First-principles data

crystal & space group & functional & real relative permittivity (n² − k²) at 633 nm & imaginary part of the dielectric function at 633 nm \\
\hline
Sc5P4Se & I4/m & r2SCAN & 9.8 & 9.6 \\